Task: estimate the r2SCAN+rVV10 result for SrAgScTe3 [P21/m].
Answer: me* (DOS) 0.70 m_e, 300 K effective density of conduction-band states NC 1.5e+19 cm⁻³, E_CB2 − E_CB1 0.23 eV, hole mass 0.42 m_e, valence band DOS mass 0.61 m_e and Nv at 300 K 1.2e+19 cm⁻³

Q: What does r2SCAN meta-GGA give for RbPuAs2O8 [P-1, no. 2]?
A: The me* (DOS) is 19 m_e, the 300 K effective density of conduction-band states NC is 2.1e+21 cm⁻³, the CB1–CB2 separation within the CBM spin channel is 0.32 eV, the hole mass is 17 m_e, the valence band DOS mass is 11 m_e and the Nv at 300 K is 9.7e+20 cm⁻³.

Q: What does r2SCAN+U give for Mn2NiLi2O6 [Cmce, no. 64]?
A: The me* (DOS) is 12 m_e, the 300 K effective density of conduction-band states NC is 1e+21 cm⁻³, the CB1–CB2 separation within the CBM spin channel is 0.23 eV, the hole mass is 5.4 m_e, the valence band DOS mass is 7.2 m_e and the Nv at 300 K is 4.8e+20 cm⁻³.

Q: What does r2SCAN meta-GGA give for SrP5 [P2_1, no. 4]?
A: The me* (DOS) is 1.0 m_e, the 300 K effective density of conduction-band states NC is 2.5e+19 cm⁻³, the E_CB2 − E_CB1 is 0.53 eV, the hole mass is 1.5 m_e, the valence band DOS mass is 2.8 m_e and the Nv at 300 K is 1.2e+20 cm⁻³.